compound & system & method & P_s along c (ΔP/2) [μC/cm²] \\
\hline
oxygen-doped wurtzite AlN (6.25% of the anion sites) with 2.08% compensating cation vacancies & (0001) film at +1% biaxial strain, Al47N45O3 cell, uniform polarization reversal through the layered hexagonal structure & r2SCAN & 125.9 \\
wurtzite ZnS with Mg on 25% of the cation sites & stress-free, one quasi-random Zn36Mg12S48 cell, uniform polarization reversal through the layered hexagonal structure & PBEsol & 61.9 \\
wurtzite GaN with Gd on 33.3% of the cation sites & (0001) film at +1% biaxial strain, one quasi-random Ga32Gd16N48 cell, uniform polarization reversal through the layered hexagonal structure & r2SCAN & 102.5 \\
wurtzite-structure AlN with 33.3% of its cation sites occupied by Y & Al32Y16N48 SQS (one configuration), (0001) film strained biaxially by -3%, homogeneous +P to -P or reverse switching through the layered hexagonal structure & LDA & 124.4 \\